Relaxed structures from a DFT study of interstitial Cl at the perfect 60° dislocation in Si (Fd-3m)

They can include metastable forms and reference structures, such as a clean host or a free molecule. Learned potentials proposed many of the starting structures, and made any amorphous part.

The defect in the dipole's cell (ClSi576, charge -3), relaxed in r2SCAN:
577
Lattice="18.2425 -18.9558 -1.0481 21.6862 18.9558 0.6063 0 0 15.3992" pbc="T T T"
Si 23.798 -0.407 -0.193
Si 25.936 0.45 -0.198
Si 19.857 -16.201 0.008
Si 22.131 -15.401 0.023
Si 15.477 -3.596 0.016
Si 22.064 -3.569 -0.021
Si 17.625 -2.758 -0.047
Si 24.258 -2.743 -0.004
Si 15.57 -15.4 0.062
Si 15.676 -13.059 0.134
Si 22.286 -13.04 0.076
Si 24.552 -12.284 0.117
Si 17.876 -12.239 0.091
Si 17.902 -9.885 0.113
Si 24.577 -9.902 0.12
Si 20.11 -9.084 0.093
Si 20.045 -6.725 0.066
Si 26.767 -6.713 0.132
Si 15.643 -5.95 0.097
Si 22.253 -5.93 0.069
Si 28.38 -3.594 0.096
Si 11.295 -3.18 0.147
Si 13.544 -9.155 0.177
Si 26.826 -9.12 0.178
Si 13.501 -6.836 0.15
Si 29.029 -5.887 0.187
Cl 30.117 -2.184 0.153
Si 11.343 -9.888 0.34
Si 10.893 -0.93 0.329
Si 32.311 -2.484 0.372
Si 32.49 -0.135 0.445
Si 9.123 -6.143 0.482
Si 38.836 -0.428 0.508
Si 34.716 0.502 0.511
Si 6.906 -6.785 0.6
Si 9.138 -3.856 0.59
Si 35.045 2.813 0.725
Si 4.981 -2.74 0.754
Si 30.797 3.832 0.89
Si 33.032 6.76 0.875
Si 5.436 -0.406 0.967
Si 7.709 0.314 1.035
Si 1.169 0.419 0.97
Si 30.813 6.12 0.994
Si 29.064 0.883 1.147
Si 8.411 2.621 1.133
Si 28.593 9.863 1.134
Si 28.643 3.132 1.33
Si 10.847 3.289 1.338
Si 10.846 5.742 1.295
Si 26.434 6.806 1.319
Si 13.087 9.057 1.312
Si 26.393 9.127 1.295
Si 24.293 13.07 1.342
Si 17.673 5.911 1.412
Si 24.287 5.932 1.373
Si 13.095 6.633 1.352
Si 19.884 6.71 1.408
Si 19.83 9.07 1.384
Si 15.342 9.852 1.365
Si 22.041 9.878 1.361
Si 15.404 12.241 1.369
Si 22.087 12.236 1.385
Si 17.671 13.014 1.404
Si 24.45 15.423 1.413
Si 15.622 2.726 1.48
Si 22.295 2.744 1.514
Si 17.829 3.549 1.494
Si 24.447 3.581 1.453
Si 17.881 15.375 1.46
Si 20.145 16.191 1.471
Si 13.98 -0.457 1.674
Si 20.529 -0.415 1.721
Si 27.162 -0.306 1.736
Si 16.119 0.392 1.661
Si 22.705 0.407 1.73
Si 18.745 -3.57 1.895
Si 14.377 -2.808 1.936
Si 20.923 -2.759 1.89
Si 16.575 -16.236 1.974
Si 18.802 -15.396 1.95
Si 18.953 -13.039 2.007
Si 21.186 -12.24 2.005
Si 21.22 -9.878 2.019
Si 16.802 -9.098 2.045
Si 23.453 -9.097 2.04
Si 16.739 -6.746 2.023
Si 23.393 -6.725 2.007
Si 18.922 -5.928 1.985
Si 25.381 -3.541 1.994
Si 14.596 -12.265 2.069
Si 14.619 -9.928 2.099
Si 27.972 -9.933 2.121
Si 12.434 -6.19 2.127
Si 25.618 -5.913 2.052
Si 12.364 -3.906 2.051
Si 27.566 -2.653 2.081
Si 30.22 -6.628 2.154
Si 32.526 -5.896 2.235
Si 10.236 -9.168 2.303
Si 31.223 0.705 2.251
Si 10.227 -6.866 2.366
Si 32.797 -3.524 2.39
Si 35.103 -2.756 2.378
Si 5.857 -5.96 2.549
Si 8.118 -2.949 2.549
Si 35.584 -0.419 2.452
Si 37.836 0.385 2.466
Si 5.929 -3.631 2.647
Si 33.99 3.615 2.671
Si 10.846 -0.898 2.775
Si 31.778 2.938 2.752
Si 34.072 5.945 2.773
Si 2.207 -0.395 2.898
Si 4.484 0.414 2.938
Si 8.568 -0.666 2.956
Si 4.975 2.745 2.997
Si 29.715 6.819 2.969
Si 29.696 9.124 3.031
Si 7.313 3.466 3.062
Si 7.43 5.853 3.099
Si 27.547 6.035 3.227
Si 9.715 6.593 3.2
Si 11.96 9.893 3.221
Si 25.305 9.931 3.215
Si 12.153 2.624 3.316
Si 14.285 5.875 3.296
Si 20.999 5.915 3.338
Si 16.519 6.689 3.328
Si 23.184 6.728 3.297
Si 16.479 9.065 3.299
Si 23.129 9.081 3.279
Si 18.715 9.856 3.31
Si 18.771 12.221 3.329
Si 25.336 12.26 3.252
Si 21.007 13.029 3.323
Si 18.986 2.748 3.439
Si 25.546 2.784 3.394
Si 14.398 3.494 3.371
Si 21.169 3.559 3.423
Si 27.639 3.706 3.355
Si 21.2 15.385 3.39
Si 23.432 16.227 3.37
Si 12.691 0.305 3.501
Si 17.223 -0.422 3.627
Si 19.386 0.405 3.621
Si 23.904 -0.397 3.676
Si 26.08 0.474 3.677
Si 22.053 -3.568 3.849
Si 17.633 -2.764 3.812
Si 19.865 -16.195 3.865
Si 15.507 -15.434 3.902
Si 22.133 -15.387 3.876
Si 22.293 -13.027 3.927
Si 17.861 -12.253 3.94
Si 20.105 -9.089 3.944
Si 20.043 -6.727 3.915
Si 22.252 -5.93 3.923
Si 15.488 -3.602 3.862
Si 11.218 -3 3.859
Si 24.244 -2.746 3.891
Si 15.653 -13.081 3.974
Si 24.559 -12.267 3.967
Si 17.895 -9.895 3.963
Si 24.596 -9.881 3.97
Si 26.848 -9.086 4.027
Si 26.824 -6.669 3.987
Si 15.642 -5.957 3.953
Si 29.072 -5.78 4.044
Si 29.056 -3.341 3.961
Si 13.547 -9.185 4.057
Si 13.513 -6.874 4.054
Si 11.34 -9.909 4.197
Si 31.511 -2.625 4.181
Si 32.107 -0.298 4.201
Si 9.132 -6.098 4.319
Si 34.452 0.411 4.326
Si 6.917 -6.758 4.442
Si 9.132 -3.797 4.412
Si 38.857 -0.436 4.377
Si 5.006 -2.742 4.622
Si 34.964 2.734 4.561
Si 33.023 6.737 4.735
Si 1.162 0.428 4.822
Si 30.812 3.772 4.763
Si 5.538 -0.418 4.86
Si 30.807 6.073 4.854
Si 7.88 0.292 4.974
Si 8.444 2.626 4.995
Si 28.597 9.887 4.979
Si 26.423 6.846 5.118
Si 26.391 9.159 5.117
Si 10.861 3.295 5.197
Si 10.852 5.743 5.152
Si 24.289 5.938 5.216
Si 13.097 6.633 5.203
Si 13.086 9.055 5.166
Si 19.829 9.07 5.236
Si 15.339 9.852 5.216
Si 22.041 9.878 5.212
Si 15.389 12.24 5.223
Si 22.089 12.237 5.239
Si 24.298 13.066 5.204
Si 15.611 2.727 5.328
Si 28.722 2.968 5.307
Si 17.825 3.544 5.345
Si 24.439 3.584 5.307
Si 17.669 5.908 5.265
Si 19.881 6.709 5.261
Si 17.662 13.011 5.255
Si 17.896 15.368 5.343
Si 24.465 15.421 5.281
Si 20.151 16.187 5.335
Si 22.289 2.751 5.36
Si 13.845 -0.501 5.495
Si 16.012 0.38 5.495
Si 22.707 0.413 5.549
Si 20.543 -0.415 5.554
Si 27.241 -0.327 5.671
Si 16.548 -16.24 5.812
Si 18.784 -15.399 5.796
Si 18.928 -5.931 5.837
Si 12.289 -3.74 5.814
Si 18.743 -3.574 5.754
Si 25.523 -3.519 5.806
Si 14.374 -2.81 5.771
Si 20.918 -2.76 5.751
Si 18.948 -13.042 5.856
Si 14.608 -12.283 5.924
Si 21.184 -12.238 5.855
Si 21.225 -9.874 5.868
Si 16.805 -9.099 5.896
Si 23.462 -9.088 5.888
Si 16.746 -6.745 5.874
Si 23.412 -6.712 5.855
Si 12.385 -6.066 5.943
Si 25.644 -5.897 5.893
Si 27.776 -2.644 5.855
Si 14.634 -9.956 5.959
Si 27.977 -9.924 5.969
Si 30.224 -6.622 5.992
Si 10.239 -9.149 6.144
Si 32.509 -5.875 6.084
Si 32.641 -3.487 6.119
Si 10.218 -6.845 6.206
Si 34.992 -2.757 6.183
Si 35.501 -0.429 6.246
Si 31.385 0.644 6.218
Si 37.781 0.383 6.285
Si 5.876 -5.957 6.404
Si 8.183 -2.95 6.421
Si 29.1 0.865 6.394
Si 5.978 -3.624 6.51
Si 34.021 3.611 6.532
Si 31.83 2.928 6.627
Si 34.085 5.94 6.627
Si 2.191 -0.392 6.731
Si 4.446 0.428 6.749
Si 4.979 2.752 6.84
Si 29.709 6.839 6.807
Si 8.773 -0.725 6.913
Si 7.315 3.484 6.903
Si 7.432 5.867 6.944
Si 29.699 9.141 6.871
Si 27.503 6.158 7.045
Si 9.715 6.604 7.049
Si 27.575 3.873 7.12
Si 14.281 5.868 7.148
Si 23.192 6.73 7.146
Si 16.474 9.064 7.149
Si 23.136 9.082 7.128
Si 11.96 9.902 7.071
Si 25.322 9.908 7.075
Si 25.355 12.246 7.107
Si 12.155 2.591 7.176
Si 25.551 2.789 7.231
Si 14.393 3.484 7.225
Si 21.006 5.917 7.187
Si 16.513 6.687 7.178
Si 18.71 9.854 7.161
Si 18.761 12.218 7.179
Si 20.998 13.024 7.173
Si 21.195 15.38 7.246
Si 23.419 16.231 7.217
Si 18.989 2.75 7.289
Si 21.173 3.561 7.276
Si 17.219 -0.415 7.442
Si 12.756 0.277 7.426
Si 23.814 -0.406 7.511
Si 19.395 0.407 7.45
Si 25.955 0.441 7.502
Si 19.859 -16.199 7.708
Si 22.133 -15.393 7.723
Si 15.466 -3.598 7.715
Si 22.098 -3.565 7.681
Si 17.609 -2.758 7.651
Si 24.309 -2.741 7.699
Si 15.515 -15.44 7.762
Si 15.656 -13.088 7.833
Si 22.294 -13.03 7.776
Si 17.861 -12.252 7.791
Si 24.562 -12.267 7.817
Si 17.898 -9.894 7.813
Si 24.601 -9.878 7.82
Si 20.108 -9.086 7.793
Si 13.498 -6.836 7.85
Si 20.049 -6.725 7.765
Si 26.839 -6.654 7.835
Si 15.639 -5.951 7.796
Si 22.259 -5.927 7.768
Si 29.091 -3.311 7.845
Si 11.295 -3.181 7.846
Si 13.542 -9.156 7.877
Si 26.853 -9.077 7.876
Si 29.089 -5.762 7.892
Si 11.342 -9.888 8.04
Si 10.894 -0.931 8.03
Si 31.54 -2.637 8.052
Si 32.255 -0.333 8.14
Si 9.123 -6.143 8.181
Si 38.826 -0.433 8.207
Si 34.532 0.389 8.21
Si 6.907 -6.786 8.3
Si 9.139 -3.856 8.289
Si 34.98 2.724 8.423
Si 4.991 -2.741 8.452
Si 30.803 3.83 8.587
Si 33.032 6.761 8.575
Si 5.443 -0.407 8.666
Si 7.714 0.314 8.734
Si 1.161 0.422 8.669
Si 30.815 6.117 8.692
Si 29.052 0.895 8.846
Si 8.415 2.62 8.833
Si 28.593 9.862 8.834
Si 28.646 3.146 9.025
Si 10.848 3.29 9.038
Si 10.847 5.742 8.996
Si 26.434 6.808 9.022
Si 13.085 9.056 9.012
Si 26.394 9.128 8.996
Si 24.294 13.068 9.041
Si 17.672 5.913 9.111
Si 24.287 5.934 9.071
Si 13.094 6.633 9.052
Si 19.883 6.711 9.107
Si 19.83 9.07 9.082
Si 15.336 9.861 9.064
Si 22.042 9.876 9.059
Si 22.088 12.232 9.083
Si 15.382 12.254 9.067
Si 17.652 13.018 9.103
Si 24.463 15.419 9.111
Si 15.622 2.728 9.181
Si 22.296 2.749 9.212
Si 17.829 3.552 9.194
Si 24.449 3.583 9.151
Si 17.83 15.381 9.157
Si 20.112 16.19 9.169
Si 13.979 -0.456 9.375
Si 20.532 -0.41 9.418
Si 16.117 0.393 9.361
Si 22.709 0.413 9.426
Si 27.175 -0.296 9.453
Si 18.791 -15.396 9.643
Si 18.737 -3.57 9.583
Si 14.372 -2.808 9.636
Si 20.914 -2.758 9.569
Si 16.561 -16.244 9.664
Si 18.953 -13.039 9.703
Si 21.187 -12.235 9.701
Si 21.228 -9.871 9.716
Si 16.8 -9.101 9.742
Si 23.464 -9.081 9.735
Si 16.737 -6.747 9.72
Si 23.416 -6.705 9.702
Si 18.919 -5.929 9.68
Si 25.648 -5.886 9.736
Si 25.527 -3.504 9.654
Si 27.774 -2.609 9.71
Si 14.59 -12.27 9.766
Si 14.616 -9.932 9.797
Si 27.976 -9.926 9.817
Si 30.224 -6.627 9.838
Si 12.433 -6.19 9.826
Si 12.36 -3.907 9.752
Si 32.509 -5.884 9.944
Si 10.235 -9.167 10.002
Si 32.639 -3.5 9.993
Si 34.992 -2.763 10.045
Si 31.185 0.699 9.962
Si 10.226 -6.865 10.066
Si 35.539 -0.441 10.128
Si 37.8 0.379 10.147
Si 5.858 -5.961 10.248
Si 8.121 -2.95 10.25
Si 5.933 -3.632 10.347
Si 33.978 3.602 10.364
Si 10.848 -0.899 10.477
Si 31.769 2.926 10.453
Si 34.068 5.935 10.469
Si 2.213 -0.396 10.587
Si 4.488 0.416 10.632
Si 8.57 -0.667 10.656
Si 4.979 2.747 10.692
Si 29.715 6.817 10.667
Si 29.695 9.122 10.73
Si 7.315 3.469 10.759
Si 7.433 5.856 10.796
Si 27.548 6.031 10.928
Si 9.715 6.598 10.898
Si 11.959 9.899 10.919
Si 25.305 9.931 10.916
Si 12.154 2.624 11.017
Si 14.285 5.876 10.995
Si 20.999 5.918 11.036
Si 16.518 6.692 11.026
Si 23.184 6.729 10.995
Si 16.476 9.068 10.993
Si 23.13 9.081 10.977
Si 18.714 9.856 11.007
Si 18.766 12.22 11.02
Si 25.337 12.259 10.952
Si 21.005 13.026 11.017
Si 18.986 2.751 11.136
Si 25.543 2.79 11.093
Si 14.398 3.495 11.072
Si 21.168 3.564 11.12
Si 27.642 3.702 11.057
Si 21.207 15.382 11.066
Si 23.437 16.227 11.057
Si 12.692 0.306 11.202
Si 17.224 -0.42 11.326
Si 19.387 0.409 11.318
Si 23.901 -0.389 11.369
Si 26.076 0.485 11.382
Si 22.05 -3.565 11.506
Si 17.633 -2.762 11.505
Si 24.239 -2.738 11.504
Si 19.865 -16.195 11.552
Si 15.504 -15.436 11.595
Si 22.134 -15.387 11.568
Si 22.293 -13.027 11.622
Si 17.86 -12.253 11.636
Si 20.105 -9.088 11.638
Si 20.042 -6.726 11.609
Si 22.251 -5.927 11.609
Si 15.488 -3.601 11.56
Si 11.218 -3 11.563
Si 15.651 -13.082 11.67
Si 24.559 -12.266 11.662
Si 17.895 -9.895 11.659
Si 24.596 -9.879 11.666
Si 26.848 -9.083 11.723
Si 26.825 -6.664 11.68
Si 15.641 -5.957 11.651
Si 29.073 -5.776 11.732
Si 29.054 -3.336 11.704
Si 13.546 -9.187 11.754
Si 13.512 -6.875 11.753
Si 11.338 -9.911 11.894
Si 31.517 -2.626 11.913
Si 32.103 -0.298 11.906
Si 9.132 -6.097 12.019
Si 38.86 -0.437 12.044
Si 34.451 0.408 12.018
Si 6.917 -6.758 12.142
Si 9.132 -3.797 12.115
Si 5.006 -2.742 12.318
Si 34.96 2.733 12.254
Si 33.02 6.735 12.43
Si 1.164 0.428 12.505
Si 30.806 3.768 12.462
Si 5.538 -0.418 12.556
Si 30.804 6.07 12.554
Si 7.879 0.292 12.672
Si 8.444 2.626 12.692
Si 28.597 9.887 12.678
Si 10.852 5.745 12.849
Si 26.424 6.844 12.819
Si 26.391 9.157 12.818
Si 10.861 3.296 12.896
Si 24.287 5.941 12.915
Si 13.098 6.634 12.902
Si 13.087 9.056 12.86
Si 19.829 9.07 12.933
Si 15.341 9.853 12.914
Si 22.042 9.878 12.91
Si 15.392 12.24 12.914
Si 22.089 12.237 12.934
Si 24.298 13.066 12.901
Si 15.612 2.727 13.028
Si 28.721 2.946 13.01
Si 17.826 3.545 13.044
Si 24.434 3.59 13.004
Si 17.669 5.909 12.962
Si 19.882 6.709 12.96
Si 17.666 13.008 12.95
Si 17.904 15.366 12.967
Si 24.465 15.421 12.973
Si 20.157 16.186 12.998
Si 22.286 2.754 13.055
Si 13.848 -0.5 13.196
Si 20.542 -0.414 13.249
Si 16.015 0.381 13.196
Si 22.703 0.417 13.244
Si 18.751 -3.571 13.444
Si 25.365 -3.552 13.447
Si 20.928 -2.757 13.43
Si 27.218 -0.327 13.379
Si 16.562 -16.231 13.5
Si 18.794 -15.399 13.487
Si 23.387 -6.729 13.549
Si 18.93 -5.928 13.533
Si 12.293 -3.74 13.515
Si 14.379 -2.81 13.472
Si 27.55 -2.689 13.454
Si 18.949 -13.042 13.551
Si 14.611 -12.279 13.621
Si 21.183 -12.243 13.551
Si 21.216 -9.881 13.565
Si 16.807 -9.096 13.593
Si 23.45 -9.101 13.584
Si 16.747 -6.742 13.572
Si 12.387 -6.066 13.643
Si 25.611 -5.919 13.576
Si 14.635 -9.952 13.656
Si 27.974 -9.923 13.666
Si 30.227 -6.619 13.672
Si 32.814 -3.511 13.736
Si 10.239 -9.15 13.843
Si 32.533 -5.887 13.794
Si 35.118 -2.754 13.849
Si 10.219 -6.846 13.906
Si 35.553 -0.409 13.923
Si 31.411 0.654 13.923
Si 37.822 0.388 13.966
Si 5.874 -5.956 14.104
Si 8.18 -2.949 14.123
Si 29.112 0.843 14.1
Si 5.973 -3.623 14.21
Si 34.028 3.622 14.227
Si 31.833 2.943 14.331
Si 34.086 5.949 14.323
Si 2.186 -0.391 14.422
Si 4.444 0.427 14.443
Si 4.975 2.751 14.535
Si 29.707 6.838 14.506
Si 8.77 -0.724 14.613
Si 7.313 3.483 14.6
Si 7.43 5.865 14.641
Si 29.699 9.141 14.57
Si 27.504 6.149 14.744
Si 9.715 6.603 14.746
Si 27.575 3.861 14.821
Si 14.282 5.868 14.847
Si 23.192 6.73 14.847
Si 16.476 9.061 14.845
Si 23.135 9.083 14.828
Si 11.963 9.901 14.768
Si 25.321 9.909 14.774
Si 25.353 12.248 14.807
Si 12.156 2.592 14.875
Si 25.542 2.794 14.928
Si 14.394 3.485 14.925
Si 21.006 5.915 14.887
Si 16.515 6.685 14.877
Si 18.712 9.853 14.859
Si 18.768 12.217 14.873
Si 21.003 13.025 14.869
Si 21.191 15.382 14.926
Si 23.417 16.232 14.907
Si 18.99 2.748 14.987
Si 21.173 3.559 14.975
Si 17.222 -0.417 15.142
Si 12.756 0.278 15.126
Si 19.398 0.406 15.149
